At the r2SCAN level, PtIrSr$_{6}$Ba$_{2}$ (Fm-3m) shows a reflectance dip wavelength of 410 nm and a dip reflectivity R$_{dip}$ of 42 %.

At the r2SCAN level, Ba$_{3}$Sb$_{2}$O$_{7}$ (I4/mmm) shows a reflectance dip wavelength of 650 nm and a dip reflectivity R$_{dip}$ of 0.0 %.

At the r2SCAN level, RhScP (P-62m) shows a reflectance dip wavelength of 570 nm and a dip reflectivity R$_{dip}$ of 41 %.

According to r2SCAN, CaTiNbIr2 (I-4m2) has a reflectance dip wavelength of 400 nm and a dip reflectivity R$_{dip}$ of 37 %.

At the r2SCAN level, Ru$_{6}$ZrY$_{5}$ (Immm) shows a reflectance dip wavelength of 440 nm and a dip reflectivity R$_{dip}$ of 36 %.

According to r2SCAN, In$_{2}$Pt$_{2}$La (I4/mmm) has a reflectance dip wavelength of 550 nm and a dip reflectivity R$_{dip}$ of 36 %.

At the r2SCAN+rVV10 level, Bi$_{3}$S$_{4}$ (R-3m) shows a reflectance dip wavelength of 700 nm and a dip reflectivity R$_{dip}$ of 26 %.

According to r2SCAN, Ru$_{2}$Zr$_{3}$Sc$_{2}$ (C2/m) has a reflectance dip wavelength of 520 nm and a dip reflectivity R$_{dip}$ of 50 %.

At the r2SCAN level, CuCeSi (P6$_{3}$/mmc) shows a reflectance dip wavelength of 420 nm and a dip reflectivity R$_{dip}$ of 33 %.

According to r2SCAN, CuCa$_{8}$N$_{2}$ (C2/m) has a reflectance dip wavelength of 420 nm and a dip reflectivity R$_{dip}$ of 26 %.

At the r2SCAN level, GaZnPdIr (F-43m) shows a reflectance dip wavelength of 590 nm and a dip reflectivity R$_{dip}$ of 49 %.

At the r2SCAN level, In$_{2}$PtCa (Cmcm) shows a reflectance dip wavelength of 540 nm and a dip reflectivity R$_{dip}$ of 47 %.

According to r2SCAN, SnPd$_{2}$Y$_{2}$ (P4/mbm) has a reflectance dip wavelength of 540 nm and a dip reflectivity R$_{dip}$ of 47 %.

At the r2SCAN level, AlGaRh$_{2}$Mg$_{4}$ (P-6m2) shows a reflectance dip wavelength of 610 nm and a dip reflectivity R$_{dip}$ of 51 %.

At the r2SCAN level, Rh$_{5}$NbTi$_{6}$ (Immm) shows a reflectance dip wavelength of 420 nm and a dip reflectivity R$_{dip}$ of 48 %.

According to r2SCAN, AuCuBaP (P4/nmm) has a reflectance dip wavelength of 530 nm and a dip reflectivity R$_{dip}$ of 28 %.